Calculated properties

When an O atom (bonded to 3 In and 1 Zn; 2.85 Å from the defect) at interstitial H (charge -1; as a hydroxyl; nearest metals In at 2.4 Å, In at 2.5 Å, Zn at 2.6 Å, In at 2.7 Å and In at 2.8 Å) in a-In-Zn-O (cation ratio In:Zn = 2:1) is calculated with r²SCAN (remark: not checked against measurements; a learned potential made the glass; it may ionize in a larger cell; metals trap two of the electrons, and in HSE06 such forms are almost never as stable as charge +1; includes a lasting rearrangement of the glass; without the cell's charged background, about 0.2 eV higher per unit of positive charge; with the core hole its sign may differ), the O 1s XPS binding energy shift (initial-state approximation) referenced to the mean of all O sites in the defect-free film is 0.50 eV and the initial-state O 1s core-level shift (CLS) from the same atom's binding energy in the pristine structure is 0.01 eV.

We ran r²SCAN on an O atom (neighbours Ga at 1.89 Å (which has 4 O), Ga at 1.94 Å (5 O), Ga at 1.95 Å (4 O); 3.29 Å from the defect) at an O vacancy (charge +2; the missing O was bonded to 1 In and 2 Ga; nearest metals Ga at 2.1 Å, Ga at 2.3 Å, In at 3.2 Å, In at 3.4 Å and Ga at 3.5 Å) in amorphous In-Ga-Zn oxide (In:Ga:Zn = 1:2:1) (remark: not checked against measurements; a learned potential made the glass; the structure isn't a minimum in HSE06; includes a lasting rearrangement of the glass; without the cell's charged background, about 0.2 eV higher per unit of positive charge; with the core hole its sign may differ) and found that its O 1s XPS binding energy shift (initial-state approximation) referenced to the mean of all O sites in the defect-free film is 0.78 eV and its initial-state O 1s core-level shift (CLS) from the same atom's binding energy in the pristine structure is 0.82 eV.

When an O atom (bonded to 4 Zn; 3.98 Å from the defect) at interstitial H (charge -1; as a hydroxyl; nearest metals Ga at 2.3 Å, Zn at 2.3 Å, Zn at 2.6 Å, Zn at 2.7 Å and Zn at 2.8 Å) in a-In–Ga–Zn–O with cation ratio In:Ga:Zn = 1:3:6 is calculated with r²SCAN (remark: not checked against measurements; a learned potential made the glass; metals trap two of the electrons, and in HSE06 such forms are almost never as stable as charge +1; without the cell's charged background, about 0.2 eV higher per unit of positive charge; with the core hole its sign may differ), the O 1s XPS binding energy shift (initial-state approximation) referenced to the mean of all O sites in the defect-free film is -0.01 eV and the initial-state O 1s core-level shift (CLS) from the same atom's binding energy in the pristine structure is -0.02 eV.

When an O atom (bonded to 1 In and 2 Ga; 2.85 Å from the defect) at an O vacancy holding two H (charge 0; as two H on metals; the missing O was bonded to 1 In, 1 Ga and 1 Zn; nearest metals Ga at 1.7 Å, Zn at 2.1 Å, In at 2.3 Å, Ga at 3.3 Å and Ga at 3.7 Å) in amorphous In-Ga-Zn oxide (In:Ga:Zn = 1:4:1) is calculated with r²SCAN (remark: not checked against measurements; a learned potential made the glass; with the core hole its sign may differ), the O 1s XPS binding energy shift (initial-state approximation) referenced to the mean of all O sites in the defect-free film is 0.04 eV and the initial-state O 1s core-level shift (CLS) from the same atom's binding energy in the pristine structure is 0.27 eV.

We ran r²SCAN on an O atom (bonded to 2 Ga and 2 Zn; 3.12 Å from the defect) at interstitial H (charge -1; as H on metal; nearest metals Zn at 1.6 Å, Zn at 2.2 Å, Zn at 2.4 Å, Zn at 2.8 Å and Ga at 2.8 Å) in amorphous Ga-Zn oxide (Ga:Zn = 1:1) (remark: not checked against measurements; a learned potential made the glass; usually not the lowest form at this charge; includes a lasting rearrangement of the glass; without the cell's charged background, about 0.2 eV higher per unit of positive charge; with the core hole its sign may differ) and found that its O 1s XPS binding energy shift (initial-state approximation) referenced to the mean of all O sites in the defect-free film is 0.73 eV and its initial-state O 1s core-level shift (CLS) from the same atom's binding energy in the pristine structure is -0.05 eV.

We ran r²SCAN on an O atom (bonded to 2 In and 1 Ga; to 3 In and 1 Ga without the defect; 3.46 Å from the defect) at an O vacancy holding one H (charge -1; as H on metal; the missing O was bonded to 2 In and 1 Ga; nearest metals Ga at 1.5 Å, In at 2.0 Å, In at 2.6 Å, In at 3.2 Å and Ga at 3.2 Å) in a-In-Ga-O (cation ratio In:Ga = 2:1) (remark: not checked against measurements; a learned potential made the glass; it may ionize in a larger cell; metals trap two of the electrons, and in HSE06 such forms are almost never as stable as charge +1; without the cell's charged background, about 0.2 eV higher per unit of positive charge; with the core hole its sign may differ) and found that its O 1s XPS binding energy shift (initial-state approximation) referenced to the mean of all O sites in the defect-free film is 0.11 eV and its initial-state O 1s core-level shift (CLS) from the same atom's binding energy in the pristine structure is -0.19 eV.

When an O atom (bonded to 1 In and 2 Ga; 1.59 Å from the defect) at interstitial H (charge +1; as a hydroxyl; nearest metals Ga at 2.4 Å, In at 2.6 Å, In at 2.6 Å, In at 2.7 Å and In at 2.9 Å) in a-In-Ga-O (cation ratio In:Ga = 1:1) is calculated with r²SCAN (remark: not checked against measurements; a learned potential made the glass; without the cell's charged background, about 0.2 eV higher per unit of positive charge; with the core hole its sign may differ), the O 1s XPS binding energy shift (initial-state approximation) referenced to the mean of all O sites in the defect-free film is 0.16 eV and the initial-state O 1s core-level shift (CLS) from the same atom's binding energy in the pristine structure is 0.41 eV.

We ran r²SCAN on an O atom (bonded to 3 In and 1 Zn; 2.72 Å from the defect) at an O vacancy (charge 0; the missing O was bonded to 3 In and 1 Zn; nearest metals In at 2.2 Å, In at 2.3 Å, Zn at 2.4 Å, Zn at 3.2 Å and Zn at 3.2 Å) in a-In–Ga–Zn–O with cation ratio In:Ga:Zn = 2:1:3 (remark: not checked against measurements; a learned potential made the glass; it may ionize in a larger cell; includes a lasting rearrangement of the glass; with the core hole its sign may differ) and found that its O 1s XPS binding energy shift (initial-state approximation) referenced to the mean of all O sites in the defect-free film is -0.01 eV and its initial-state O 1s core-level shift (CLS) from the same atom's binding energy in the pristine structure is -0.02 eV.

When an O atom (bonded to 2 In and 1 Ga; 3.39 Å from the defect) at interstitial H (charge +1; as a hydroxyl; nearest metals Zn at 2.3 Å, Zn at 2.4 Å, Ga at 2.8 Å, Zn at 3.1 Å and Ga at 3.2 Å) in amorphous In-Ga-Zn oxide (In:Ga:Zn = 1:1:2) is calculated with r²SCAN (remark: not checked against measurements; a learned potential made the glass; without the cell's charged background, about 0.2 eV higher per unit of positive charge; with the core hole its sign may differ), the O 1s XPS binding energy shift (initial-state approximation) referenced to the mean of all O sites in the defect-free film is -0.04 eV and the initial-state O 1s core-level shift (CLS) from the same atom's binding energy in the pristine structure is -0.01 eV.

When an O atom (bonded to 3 Ga; 2.81 Å from the defect) at an O vacancy holding one H (charge -1; as H on metal; the missing O was bonded to 3 Ga; nearest metals Ga at 1.9 Å, Ga at 1.9 Å, Ga at 2.0 Å, Ga at 2.6 Å and Ga at 3.2 Å) in amorphous Ga2O3 is calculated with r²SCAN (remark: not checked against measurements; a learned potential made the glass; metals trap two of the electrons; without the cell's charged background, about 0.2 eV higher per unit of positive charge; with the core hole its sign may differ), the O 1s XPS binding energy shift (initial-state approximation) referenced to the mean of all O sites in the defect-free film is 0.11 eV and the initial-state O 1s core-level shift (CLS) from the same atom's binding energy in the pristine structure is -0.40 eV.

We ran r²SCAN on an O atom (bonded to 2 Ga and 1 Zn; 2.72 Å from the defect) at an O vacancy holding one H (charge +1; as H on metal; the missing O was bonded to 3 Ga; nearest metals Ga at 1.7 Å, Ga at 2.1 Å, Ga at 3.0 Å, Ga at 3.0 Å and Zn at 3.1 Å) in a-Ga-Zn-O (cation ratio Ga:Zn = 2:1) (remark: not checked against measurements; a learned potential made the glass; without the cell's charged background, about 0.2 eV higher per unit of positive charge; with the core hole its sign may differ) and found that its O 1s XPS binding energy shift (initial-state approximation) referenced to the mean of all O sites in the defect-free film is 0.07 eV and its initial-state O 1s core-level shift (CLS) from the same atom's binding energy in the pristine structure is -0.14 eV.

When an O atom (bonded to 4 In; 2.94 Å from the defect) at an O vacancy holding two H (charge +2; as one H on metal and a hydroxyl; the missing O was bonded to 3 In and 1 Ga; nearest metals Ga at 1.8 Å, In at 2.2 Å, In at 2.5 Å, In at 2.8 Å and In at 3.6 Å) in a-In–Ga–Zn–O with cation ratio In:Ga:Zn = 10:1:1 is calculated with r²SCAN (remark: not checked against measurements; a learned potential made the glass; includes a lasting rearrangement of the glass; without the cell's charged background, about 0.2 eV higher per unit of positive charge; with the core hole its sign may differ), the O 1s XPS binding energy shift (initial-state approximation) referenced to the mean of all O sites in the defect-free film is 0.29 eV and the initial-state O 1s core-level shift (CLS) from the same atom's binding energy in the pristine structure is 0.19 eV.

When an O atom (bonded to 2 In and 1 Ga; 3.99 Å from the defect) at interstitial H (charge -1; as H on metal; nearest metals In at 1.9 Å, Ga at 1.9 Å, Zn at 2.0 Å, Ga at 3.1 Å and Ga at 3.3 Å) in a-In–Ga–Zn–O with cation ratio In:Ga:Zn = 1:3:2 is calculated with r²SCAN (remark: not checked against measurements; a learned potential made the glass; usually not the lowest form at this charge; without the cell's charged background, about 0.2 eV higher per unit of positive charge; with the core hole its sign may differ), the O 1s XPS binding energy shift (initial-state approximation) referenced to the mean of all O sites in the defect-free film is -0.09 eV and the initial-state O 1s core-level shift (CLS) from the same atom's binding energy in the pristine structure is -0.15 eV.

We ran r²SCAN on an O atom (bonded to 2 In, 1 Ga and 1 Zn; 2.91 Å from the defect) at an O vacancy holding one H (charge -1; as H on metal; the missing O was bonded to 1 In, 1 Ga and 1 Zn; nearest metals Zn at 1.7 Å, In at 1.9 Å, Ga at 2.3 Å, Ga at 2.6 Å and Ga at 3.1 Å) in am-InGaZnO₄ (remark: not checked against measurements; a learned potential made the glass; it may ionize in a larger cell; metals trap two of the electrons, and in HSE06 such forms are almost never as stable as charge +1; without the cell's charged background, about 0.2 eV higher per unit of positive charge; with the core hole its sign may differ) and found that its O 1s XPS binding energy shift (initial-state approximation) referenced to the mean of all O sites in the defect-free film is 0.49 eV and its initial-state O 1s core-level shift (CLS) from the same atom's binding energy in the pristine structure is 0.14 eV.

We ran r²SCAN on an O atom (neighbours Ga at 1.90 Å (which has 4 O), Zn at 1.96 Å (4 O), Zn at 1.98 Å (4 O), Zn at 2.36 Å (5 O)) in a-Ga-Zn-O (cation ratio Ga:Zn = 1:5) (no defects, quench #4) (remark: not checked against measurements; a learned potential made the glass) and found that its O 1s XPS binding energy shift (initial-state approximation) referenced to the mean of all O sites in the defect-free film is 0.36 eV.

When an O atom (bonded to 1 In and 3 Zn; 2.83 Å from the defect) at an O vacancy holding two H (charge 0; as two H on metals; the missing O was bonded to 1 In and 3 Zn; nearest metals Zn at 1.9 Å, Zn at 2.0 Å, In at 2.1 Å, Zn at 2.7 Å and Zn at 2.9 Å) in amorphous In-Zn oxide (In:Zn = 1:2) is calculated with r²SCAN (remark: not checked against measurements; a learned potential made the glass; with the core hole its sign may differ), the O 1s XPS binding energy shift (initial-state approximation) referenced to the mean of all O sites in the defect-free film is 0.77 eV and the initial-state O 1s core-level shift (CLS) from the same atom's binding energy in the pristine structure is 0.06 eV.

We ran r²SCAN on an O atom (bonded to 3 In; 3.25 Å from the defect) at interstitial H (charge +1; as a hydroxyl; nearest metals In at 2.5 Å, Ga at 2.5 Å, Zn at 2.9 Å, In at 2.9 Å and In at 3.1 Å) in a-In–Ga–Zn–O with cation ratio In:Ga:Zn = 5:1:3 (remark: not checked against measurements; a learned potential made the glass; includes a lasting rearrangement of the glass; without the cell's charged background, about 0.2 eV higher per unit of positive charge; with the core hole its sign may differ) and found that its O 1s XPS binding energy shift (initial-state approximation) referenced to the mean of all O sites in the defect-free film is -0.43 eV and its initial-state O 1s core-level shift (CLS) from the same atom's binding energy in the pristine structure is -0.03 eV.

When an O atom (bonded to 2 Ga and 1 Zn; 3.72 Å from the defect) at an O vacancy holding two H (charge +2; as one H on metal and a hydroxyl; the missing O was bonded to 3 Ga; nearest metals Ga at 1.8 Å, Ga at 2.0 Å, Ga at 2.2 Å, Ga at 3.1 Å and Zn at 3.6 Å) in a-Ga-Zn-O (cation ratio Ga:Zn = 5:1) is calculated with r²SCAN (remark: not checked against measurements; a learned potential made the glass; without the cell's charged background, about 0.2 eV higher per unit of positive charge; with the core hole its sign may differ), the O 1s XPS binding energy shift (initial-state approximation) referenced to the mean of all O sites in the defect-free film is -0.23 eV and the initial-state O 1s core-level shift (CLS) from the same atom's binding energy in the pristine structure is 0.16 eV.

When an O atom (bonded to 3 In and 1 Ga; 2.34 Å from the defect) at an O vacancy (charge 0; the missing O was bonded to 2 In and 1 Ga; nearest metals Ga at 1.5 Å, In at 2.4 Å, In at 2.5 Å, Zn at 2.9 Å and Ga at 2.9 Å) in amorphous In-Ga-Zn oxide (In:Ga:Zn = 2:3:1) is calculated with r²SCAN (remark: not checked against measurements; a learned potential made the glass; with the core hole its sign may differ), the O 1s XPS binding energy shift (initial-state approximation) referenced to the mean of all O sites in the defect-free film is -0.11 eV and the initial-state O 1s core-level shift (CLS) from the same atom's binding energy in the pristine structure is 0.14 eV.

We ran r²SCAN on an O atom (bonded to 4 Zn; 3.14 Å from the defect) at an O vacancy (charge 0; the missing O was bonded to 2 In and 2 Zn; nearest metals Zn at 1.7 Å, In at 1.9 Å, In at 2.3 Å, Zn at 2.3 Å and Zn at 2.9 Å) in a-In-Zn-O (cation ratio In:Zn = 1:5) (remark: not checked against measurements; a learned potential made the glass; it may ionize in a larger cell; with the core hole its sign may differ) and found that its O 1s XPS binding energy shift (initial-state approximation) referenced to the mean of all O sites in the defect-free film is -0.34 eV and its initial-state O 1s core-level shift (CLS) from the same atom's binding energy in the pristine structure is 0.02 eV.

We ran r²SCAN on an O atom (bonded to 4 Zn; 2.96 Å from the defect) at interstitial H (charge -1; as a hydroxyl; nearest metals Zn at 2.4 Å, Zn at 2.4 Å, Zn at 2.7 Å, Zn at 2.8 Å and Zn at 2.9 Å) in amorphous In-Zn oxide (In:Zn = 1:3) (remark: not checked against measurements; a learned potential made the glass; it may ionize in a larger cell; metals trap two of the electrons, and in HSE06 such forms are almost never as stable as charge +1; includes a lasting rearrangement of the glass; without the cell's charged background, about 0.2 eV higher per unit of positive charge; with the core hole its sign may differ) and found that its O 1s XPS binding energy shift (initial-state approximation) referenced to the mean of all O sites in the defect-free film is -0.17 eV and its initial-state O 1s core-level shift (CLS) from the same atom's binding energy in the pristine structure is -0.45 eV.

When an O atom (bonded to 1 In and 2 Ga; 1.59 Å from the defect) at an O vacancy (charge +2; the missing O was bonded to 3 Ga; nearest metals Ga at 1.8 Å, Ga at 2.3 Å, Ga at 2.4 Å, Ga at 2.5 Å and In at 3.5 Å) in a-In-Ga-O (cation ratio In:Ga = 1:5) is calculated with r²SCAN (remark: not checked against measurements; a learned potential made the glass; without the cell's charged background, about 0.2 eV higher per unit of positive charge; with the core hole its sign may differ), the O 1s XPS binding energy shift (initial-state approximation) referenced to the mean of all O sites in the defect-free film is 0.81 eV and the initial-state O 1s core-level shift (CLS) from the same atom's binding energy in the pristine structure is 0.90 eV.

We ran r²SCAN on an O atom (bonded to 1 In and 3 Zn; 3.63 Å from the defect) at interstitial H (charge -1; as a hydroxyl; nearest metals Ga at 2.4 Å, Ga at 2.4 Å, In at 3.0 Å, In at 3.0 Å and Zn at 3.3 Å) in a-In–Ga–Zn–O with cation ratio In:Ga:Zn = 3:1:1 (remark: not checked against measurements; a learned potential made the glass; metals trap two of the electrons, and in HSE06 such forms are almost never as stable as charge +1; includes a lasting rearrangement of the glass; without the cell's charged background, about 0.2 eV higher per unit of positive charge; with the core hole its sign may differ) and found that its O 1s XPS binding energy shift (initial-state approximation) referenced to the mean of all O sites in the defect-free film is 0.38 eV and its initial-state O 1s core-level shift (CLS) from the same atom's binding energy in the pristine structure is -0.17 eV.

We ran r²SCAN on an O atom (bonded to 2 In and 1 Ga; 3.31 Å from the defect) at an O vacancy with one H 3.2 Å away (charge -1; as H on metal; the missing O was bonded to 4 In; the metals nearest to the vacant site are In at 1.8 Å, In at 1.8 Å, In at 2.4 Å, In at 3.8 Å and In at 3.8 Å) in a-In-Ga-O (cation ratio In:Ga = 3:1) (remark: not checked against measurements; a learned potential made the glass; metals trap two of the electrons, and in HSE06 such forms are almost never as stable as charge +1; without the cell's charged background, about 0.2 eV higher per unit of positive charge; with the core hole its sign may differ) and found that its O 1s XPS binding energy shift (initial-state approximation) referenced to the mean of all O sites in the defect-free film is -0.33 eV and its initial-state O 1s core-level shift (CLS) from the same atom's binding energy in the pristine structure is -0.02 eV.

When an O atom (bonded to 3 In and 1 Zn; 3.71 Å from the defect) at interstitial H (charge +1; as a hydroxyl; nearest metals In at 2.6 Å, In at 2.7 Å, In at 2.8 Å, In at 2.9 Å and In at 3.1 Å) in a-In-Zn-O (cation ratio In:Zn = 5:1) is calculated with r²SCAN (remark: not checked against measurements; a learned potential made the glass; without the cell's charged background, about 0.2 eV higher per unit of positive charge; with the core hole its sign may differ), the O 1s XPS binding energy shift (initial-state approximation) referenced to the mean of all O sites in the defect-free film is 0.17 eV and the initial-state O 1s core-level shift (CLS) from the same atom's binding energy in the pristine structure is 0.14 eV.

We ran r²SCAN on an O atom (bonded to 2 In and 2 Zn; 2.84 Å from the defect) at an O vacancy with one H 2.2 Å away (charge -1; as H on metal; the missing O was bonded to 2 In and 1 Zn; the metals nearest to the vacant site are Zn at 1.7 Å, In at 1.7 Å, In at 1.9 Å, Zn at 3.1 Å and Zn at 3.5 Å) in amorphous In-Zn oxide (In:Zn = 1:1) (remark: not checked against measurements; a learned potential made the glass; it may ionize in a larger cell; metals trap two of the electrons, and in HSE06 such forms are almost never as stable as charge +1; without the cell's charged background, about 0.2 eV higher per unit of positive charge; with the core hole its sign may differ) and found that its O 1s XPS binding energy shift (initial-state approximation) referenced to the mean of all O sites in the defect-free film is -0.26 eV and its initial-state O 1s core-level shift (CLS) from the same atom's binding energy in the pristine structure is 0.03 eV.

We ran r²SCAN on an O atom (bonded to 1 Ga and 3 Zn; to 1 Ga and 2 Zn without the defect; 2.71 Å from the defect) at an O vacancy (charge 0; the missing O was bonded to 4 Zn; nearest metals Zn at 1.5 Å, Zn at 1.6 Å, Zn at 1.9 Å, Zn at 2.2 Å and Zn at 3.1 Å) in a-Ga-Zn-O (cation ratio Ga:Zn = 1:2) (remark: not checked against measurements; a learned potential made the glass; with the core hole its sign may differ) and found that its O 1s XPS binding energy shift (initial-state approximation) referenced to the mean of all O sites in the defect-free film is -0.13 eV and its initial-state O 1s core-level shift (CLS) from the same atom's binding energy in the pristine structure is 0.17 eV.

We ran r²SCAN on an O atom (bonded to 1 In and 2 Ga; 2.83 Å from the defect) at an O vacancy holding two H (charge 0; as two H on metals; the missing O was bonded to 2 Ga; nearest metals Ga at 1.7 Å, Ga at 1.9 Å, Ga at 2.6 Å, In at 3.4 Å and In at 3.5 Å) in a-In-Ga-O (cation ratio In:Ga = 1:2) (remark: not checked against measurements; a learned potential made the glass; includes a lasting rearrangement of the glass; with the core hole its sign may differ) and found that its O 1s XPS binding energy shift (initial-state approximation) referenced to the mean of all O sites in the defect-free film is -0.05 eV and its initial-state O 1s core-level shift (CLS) from the same atom's binding energy in the pristine structure is -0.06 eV.

We ran r²SCAN on an O atom (bonded to 3 In; to 4 In without the defect; 2.81 Å from the defect) at interstitial H (charge -1; as a hydroxyl; nearest metals Ga at 2.4 Å, In at 2.7 Å, In at 2.7 Å, In at 2.9 Å and In at 3.1 Å) in a-In–Ga–Zn–O with cation ratio In:Ga:Zn = 4:1:1 (remark: not checked against measurements; a learned potential made the glass; metals trap two of the electrons, and in HSE06 such forms are almost never as stable as charge +1; includes a lasting rearrangement of the glass; without the cell's charged background, about 0.2 eV higher per unit of positive charge; with the core hole its sign may differ) and found that its O 1s XPS binding energy shift (initial-state approximation) referenced to the mean of all O sites in the defect-free film is -0.09 eV and its initial-state O 1s core-level shift (CLS) from the same atom's binding energy in the pristine structure is -0.50 eV.